{"formula": "an isolated pair of neutral Be and Bi atoms", "case": "lowest electronic state found, relative to the separate atoms", "xc": "scalar-relativistic ωB97M-V", "remark": "not checked against measurements; lacks spin-orbit coupling, which matters here", "interaction energy at a separation of 1.4 Å [eV]": 11.52, "interaction energy at a separation of 1.5 Å [eV]": 7.577, "interaction energy at a separation of 1.6 Å [eV]": 4.726, "interaction energy at a separation of 1.8 Å [eV]": 1.391, "interaction energy at a separation of 2 Å [eV]": -0.026, "interaction energy at a separation of 2.2 Å [eV]": -0.441}
{"formula": "Br + Te system (two neutral atoms in free space)", "case": "lowest electronic state found, relative to the separate atoms", "xc": "scalar-relativistic CCSD(T)", "remark": "not checked against measurements", "interaction energy at a separation of 2 Å [eV]": 0.670, "interaction energy at a separation of 2.2 Å [eV]": -1.556, "interaction energy at a separation of 2.4 Å [eV]": -2.222}
{"formula": "an isolated pair of neutral Si and Ag atoms", "case": "lowest electronic state found, relative to the separate atoms", "xc": "scalar-relativistic LDA", "remark": "not checked against measurements", "interaction energy at a separation of 0.5 Å [eV]": 1220.0, "interaction energy at a separation of 0.6 Å [eV]": 697.7, "interaction energy at a separation of 0.7 Å [eV]": 425.8, "interaction energy at a separation of 0.8 Å [eV]": 268.0, "interaction energy at a separation of 0.9 Å [eV]": 163.8, "interaction energy at a separation of 1 Å [eV]": 99.43}
{"formula": "Mo + Pb system (two neutral atoms in free space)", "case": "lowest electronic state found, relative to the separate atoms", "xc": "scalar-relativistic MP2", "remark": "not checked against measurements; lacks spin-orbit coupling, which matters here", "interaction energy at a separation of 1.1 Å [eV]": 190.2, "interaction energy at a separation of 1.2 Å [eV]": 126.2, "interaction energy at a separation of 1.3 Å [eV]": 84.48, "interaction energy at a separation of 1.4 Å [eV]": 56.78, "interaction energy at a separation of 1.5 Å [eV]": 38.48, "interaction energy at a separation of 1.6 Å [eV]": 25.77}
{"formula": "an isolated pair of neutral Si atoms", "case": "lowest electronic state found, relative to the separate atoms", "xc": "scalar-relativistic ωB97M-V", "remark": "not checked against measurements", "interaction energy at a separation of 0.4 Å [eV]": 957.3, "interaction energy at a separation of 0.45 Å [eV]": 741.8, "interaction energy at a separation of 0.5 Å [eV]": 552.0, "interaction energy at a separation of 0.6 Å [eV]": 310.1, "interaction energy at a separation of 0.7 Å [eV]": 184.4, "interaction energy at a separation of 0.8 Å [eV]": 115.8}
{"formula": "Cu + Br system (two neutral atoms in free space)", "case": "lowest electronic state found, relative to the separate atoms", "xc": "scalar-relativistic LDA", "remark": "not checked against measurements", "interaction energy at a separation of 1.2 Å [eV]": 35.12, "interaction energy at a separation of 1.3 Å [eV]": 20.34, "interaction energy at a separation of 1.4 Å [eV]": 10.90, "interaction energy at a separation of 1.5 Å [eV]": 4.853, "interaction energy at a separation of 1.6 Å [eV]": 1.017, "interaction energy at a separation of 1.8 Å [eV]": -2.788}
{"formula": "N + Sb system (two neutral atoms in free space)", "case": "lowest electronic state found, relative to the separate atoms", "xc": "scalar-relativistic Hartree-Fock", "remark": "not checked against measurements", "interaction energy at a separation of 1.6 Å [eV]": 2.202, "interaction energy at a separation of 1.8 Å [eV]": 0.134}
{"formula": "Ru + Sn system (two neutral atoms in free space)", "case": "lowest electronic state found, relative to the separate atoms", "xc": "scalar-relativistic PBE0", "remark": "not checked against measurements", "interaction energy at a separation of 0.8 Å [eV]": 605.9, "interaction energy at a separation of 0.9 Å [eV]": 377.0, "interaction energy at a separation of 1 Å [eV]": 243.3, "interaction energy at a separation of 1.1 Å [eV]": 159.0, "interaction energy at a separation of 1.2 Å [eV]": 104.2, "interaction energy at a separation of 1.3 Å [eV]": 67.74}
{"formula": "Ru + Hg system (two neutral atoms in free space)", "case": "lowest electronic state found, relative to the separate atoms", "xc": "scalar-relativistic Hartree-Fock", "remark": "not checked against measurements", "interaction energy at a separation of 0.4 Å [eV]": 7960.0, "interaction energy at a separation of 0.45 Å [eV]": 5540.2, "interaction energy at a separation of 0.5 Å [eV]": 3962.2, "interaction energy at a separation of 0.6 Å [eV]": 2182.4, "interaction energy at a separation of 0.7 Å [eV]": 1265.6, "interaction energy at a separation of 0.8 Å [eV]": 745.0}
{"formula": "Kr + Rb system (two neutral atoms in free space)", "case": "lowest electronic state found, relative to the separate atoms", "xc": "scalar-relativistic Hartree-Fock", "remark": "not checked against measurements", "interaction energy at a separation of 1.3 Å [eV]": 72.55, "interaction energy at a separation of 1.4 Å [eV]": 53.66, "interaction energy at a separation of 1.5 Å [eV]": 40.39, "interaction energy at a separation of 1.6 Å [eV]": 30.06, "interaction energy at a separation of 1.8 Å [eV]": 16.68, "interaction energy at a separation of 2 Å [eV]": 9.186}
{"formula": "Ba + Tl system (two neutral atoms in free space)", "case": "lowest electronic state found, relative to the separate atoms", "xc": "scalar-relativistic PBE0", "remark": "not checked against measurements; lacks spin-orbit coupling, which matters here", "interaction energy at a separation of 1.2 Å [eV]": 161.5, "interaction energy at a separation of 1.3 Å [eV]": 108.9, "interaction energy at a separation of 1.4 Å [eV]": 74.81, "interaction energy at a separation of 1.5 Å [eV]": 52.04, "interaction energy at a separation of 1.6 Å [eV]": 36.52, "interaction energy at a separation of 1.8 Å [eV]": 18.24}
{"formula": "Zn + Mo system (two neutral atoms in free space)", "case": "lowest electronic state found, relative to the separate atoms", "xc": "scalar-relativistic PBE0", "remark": "not checked against measurements", "interaction energy at a separation of 2.2 Å [eV]": 0.668, "interaction energy at a separation of 2.4 Å [eV]": -0.023, "interaction energy at a separation of 2.6 Å [eV]": -0.288}
{"formula": "Cu + Ta system (two neutral atoms in free space)", "case": "lowest electronic state found, relative to the separate atoms", "xc": "scalar-relativistic Hartree-Fock", "remark": "not checked against measurements", "interaction energy at a separation of 0.8 Å [eV]": 407.9, "interaction energy at a separation of 0.9 Å [eV]": 239.0}
{"formula": "an isolated pair of neutral He and Zn atoms", "case": "lowest electronic state found, relative to the separate atoms", "xc": "scalar-relativistic LDA", "remark": "not checked against measurements", "interaction energy at a separation of 0.25 Å [eV]": 791.5, "interaction energy at a separation of 0.3 Å [eV]": 511.5, "interaction energy at a separation of 0.35 Å [eV]": 345.9, "interaction energy at a separation of 0.4 Å [eV]": 243.7, "interaction energy at a separation of 0.45 Å [eV]": 177.7, "interaction energy at a separation of 0.5 Å [eV]": 133.2}
{"formula": "Ba + Au system (two neutral atoms in free space)", "case": "lowest electronic state found, relative to the separate atoms", "xc": "scalar-relativistic LDA", "remark": "not checked against measurements", "interaction energy at a separation of 0.9 Å [eV]": 555.6, "interaction energy at a separation of 1 Å [eV]": 346.4, "interaction energy at a separation of 1.1 Å [eV]": 217.5, "interaction energy at a separation of 1.2 Å [eV]": 137.9, "interaction energy at a separation of 1.3 Å [eV]": 88.11, "interaction energy at a separation of 1.4 Å [eV]": 56.44}
{"formula": "Mg + Mn system (two neutral atoms in free space)", "case": "lowest electronic state found, relative to the separate atoms", "xc": "scalar-relativistic MP2", "remark": "not checked against measurements; less sure, as one determinant describes the pair poorly", "interaction energy at a separation of 0.8 Å [eV]": 148.7, "interaction energy at a separation of 1.2 Å [eV]": 26.79, "interaction energy at a separation of 1.3 Å [eV]": 18.89, "interaction energy at a separation of 1.4 Å [eV]": 13.61, "interaction energy at a separation of 1.5 Å [eV]": 10.21, "interaction energy at a separation of 1.6 Å [eV]": 8.029}
{"formula": "H + S system (two neutral atoms in free space)", "case": "lowest electronic state found, relative to the separate atoms", "xc": "scalar-relativistic MP2", "remark": "not checked against measurements", "interaction energy at a separation of 0.6 Å [eV]": 33.56, "interaction energy at a separation of 0.7 Å [eV]": 17.53, "interaction energy at a separation of 0.8 Å [eV]": 8.029, "interaction energy at a separation of 0.9 Å [eV]": 2.454, "interaction energy at a separation of 1 Å [eV]": -0.741, "interaction energy at a separation of 1.1 Å [eV]": -2.481}
{"formula": "an isolated pair of neutral Br and Hg atoms", "case": "lowest electronic state found, relative to the separate atoms", "xc": "scalar-relativistic LDA", "remark": "not checked against measurements", "interaction energy at a separation of 0.35 Å [eV]": 9557.0, "interaction energy at a separation of 0.4 Å [eV]": 6594.4, "interaction energy at a separation of 0.45 Å [eV]": 4650.1, "interaction energy at a separation of 0.5 Å [eV]": 3307.6, "interaction energy at a separation of 0.6 Å [eV]": 1763.0, "interaction energy at a separation of 0.7 Å [eV]": 1018.5}
{"formula": "Be + In system (two neutral atoms in free space)", "case": "lowest electronic state found, relative to the separate atoms", "xc": "scalar-relativistic CCSD(T)", "remark": "not checked against measurements", "interaction energy at a separation of 0.125 Å [eV]": 8974.0, "interaction energy at a separation of 0.15 Å [eV]": 6531.8, "interaction energy at a separation of 0.2 Å [eV]": 3881.5, "interaction energy at a separation of 0.25 Å [eV]": 2477.4, "interaction energy at a separation of 0.3 Å [eV]": 1636.0, "interaction energy at a separation of 0.35 Å [eV]": 1119.1}
{"formula": "an isolated pair of neutral V and Hf atoms", "case": "lowest electronic state found, relative to the separate atoms", "xc": "scalar-relativistic CCSD(T)", "remark": "not checked against measurements", "interaction energy at a separation of 0.35 Å [eV]": 6143.8, "interaction energy at a separation of 0.4 Å [eV]": 4174.7, "interaction energy at a separation of 0.45 Å [eV]": 2895.7, "interaction energy at a separation of 0.5 Å [eV]": 2061.3, "interaction energy at a separation of 0.6 Å [eV]": 1114.1, "interaction energy at a separation of 0.7 Å [eV]": 627.8}
{"formula": "Al + As system (two neutral atoms in free space)", "case": "lowest electronic state found, relative to the separate atoms", "xc": "scalar-relativistic PBE0", "remark": "not checked against measurements", "interaction energy at a separation of 1.8 Å [eV]": 0.508, "interaction energy at a separation of 2 Å [eV]": -1.328, "interaction energy at a separation of 2.2 Å [eV]": -2.019}
{"formula": "V + Te system (two neutral atoms in free space)", "case": "lowest electronic state found, relative to the separate atoms", "xc": "scalar-relativistic ωB97M-V", "remark": "not checked against measurements", "interaction energy at a separation of 1.3 Å [eV]": 49.42, "interaction energy at a separation of 1.4 Å [eV]": 32.57, "interaction energy at a separation of 1.5 Å [eV]": 21.00, "interaction energy at a separation of 1.6 Å [eV]": 13.02, "interaction energy at a separation of 1.8 Å [eV]": 3.621, "interaction energy at a separation of 2 Å [eV]": -0.675}
{"formula": "Ar + Bi system (two neutral atoms in free space)", "case": "lowest electronic state found, relative to the separate atoms", "xc": "scalar-relativistic Hartree-Fock", "remark": "not checked against measurements", "interaction energy at a separation of 0.3 Å [eV]": 8667.8, "interaction energy at a separation of 0.35 Å [eV]": 5862.5, "interaction energy at a separation of 0.4 Å [eV]": 4076.6, "interaction energy at a separation of 0.45 Å [eV]": 2907.8, "interaction energy at a separation of 0.5 Å [eV]": 2132.4, "interaction energy at a separation of 0.6 Å [eV]": 1229.3}
{"formula": "Ca + La system (two neutral atoms in free space)", "case": "lowest electronic state found, relative to the separate atoms", "xc": "scalar-relativistic Hartree-Fock", "remark": "not checked against measurements", "interaction energy at a separation of 0.25 Å [eV]": 11378.6, "interaction energy at a separation of 0.3 Å [eV]": 7309.8, "interaction energy at a separation of 0.35 Å [eV]": 4939.4, "interaction energy at a separation of 0.4 Å [eV]": 3485.1, "interaction energy at a separation of 0.45 Å [eV]": 2547.4, "interaction energy at a separation of 0.5 Å [eV]": 1889.2}
{"formula": "an isolated pair of neutral Cd and Lu atoms", "case": "lowest electronic state found, relative to the separate atoms", "xc": "scalar-relativistic Hartree-Fock", "remark": "not checked against measurements", "interaction energy at a separation of 0.9 Å [eV]": 400.2, "interaction energy at a separation of 1 Å [eV]": 249.0, "interaction energy at a separation of 1.1 Å [eV]": 160.1, "interaction energy at a separation of 1.2 Å [eV]": 105.6, "interaction energy at a separation of 1.3 Å [eV]": 70.86, "interaction energy at a separation of 1.4 Å [eV]": 48.22}
{"formula": "an isolated pair of neutral Tc and Pb atoms", "case": "lowest electronic state found, relative to the separate atoms", "xc": "scalar-relativistic ωB97M-V", "remark": "not checked against measurements; lacks spin-orbit coupling, which matters here", "interaction energy at a separation of 1.8 Å [eV]": 9.535, "interaction energy at a separation of 2 Å [eV]": 2.755, "interaction energy at a separation of 2.2 Å [eV]": -0.387, "interaction energy at a separation of 2.4 Å [eV]": -1.524}
{"formula": "Nb + Bi system (two neutral atoms in free space)", "case": "lowest electronic state found, relative to the separate atoms", "xc": "scalar-relativistic LDA", "remark": "not checked against measurements", "interaction energy at a separation of 0.4 Å [eV]": 7769.9, "interaction energy at a separation of 0.45 Å [eV]": 5436.4, "interaction energy at a separation of 0.5 Å [eV]": 3903.9, "interaction energy at a separation of 0.6 Å [eV]": 2162.3, "interaction energy at a separation of 0.7 Å [eV]": 1265.8, "interaction energy at a separation of 0.8 Å [eV]": 756.0}
{"formula": "Se + Sr system (two neutral atoms in free space)", "case": "lowest electronic state found, relative to the separate atoms", "xc": "scalar-relativistic MP2", "remark": "not checked against measurements", "interaction energy at a separation of 1.5 Å [eV]": 24.40, "interaction energy at a separation of 1.6 Å [eV]": 16.46, "interaction energy at a separation of 1.8 Å [eV]": 6.223, "interaction energy at a separation of 2 Å [eV]": 0.817, "interaction energy at a separation of 2.2 Å [eV]": -1.783, "interaction energy at a separation of 2.4 Å [eV]": -2.819}
{"formula": "an isolated pair of neutral Be and Ar atoms", "case": "lowest electronic state found, relative to the separate atoms", "xc": "scalar-relativistic CCSD(T)", "remark": "not checked against measurements", "interaction energy at a separation of 0.07 Å [eV]": 9334.6, "interaction energy at a separation of 0.1 Å [eV]": 5550.6, "interaction energy at a separation of 0.125 Å [eV]": 3917.4, "interaction energy at a separation of 0.15 Å [eV]": 2913.1, "interaction energy at a separation of 0.2 Å [eV]": 1787.6, "interaction energy at a separation of 0.25 Å [eV]": 1182.8}
{"formula": "Ti + Pd system (two neutral atoms in free space)", "case": "lowest electronic state found, relative to the separate atoms", "xc": "scalar-relativistic CCSD(T)", "remark": "not checked against measurements", "interaction energy at a separation of 0.3 Å [eV]": 6846.4, "interaction energy at a separation of 0.35 Å [eV]": 4589.3, "interaction energy at a separation of 0.4 Å [eV]": 3208.5, "interaction energy at a separation of 0.45 Å [eV]": 2312.2, "interaction energy at a separation of 0.5 Å [eV]": 1707.5, "interaction energy at a separation of 0.6 Å [eV]": 975.5}
{"formula": "Ne + Rb system (two neutral atoms in free space)", "case": "lowest electronic state found, relative to the separate atoms", "xc": "scalar-relativistic r²SCAN", "remark": "not checked against measurements", "interaction energy at a separation of 3 Å [eV]": 0.051}
{"formula": "Li + Ne system (two neutral atoms in free space)", "case": "lowest electronic state found, relative to the separate atoms", "xc": "scalar-relativistic CCSD(T)", "remark": "not checked against measurements", "interaction energy at a separation of 0.25 Å [eV]": 483.2, "interaction energy at a separation of 0.3 Å [eV]": 326.1, "interaction energy at a separation of 0.35 Å [eV]": 232.7, "interaction energy at a separation of 0.4 Å [eV]": 174.9, "interaction energy at a separation of 0.45 Å [eV]": 137.8, "interaction energy at a separation of 0.5 Å [eV]": 111.9}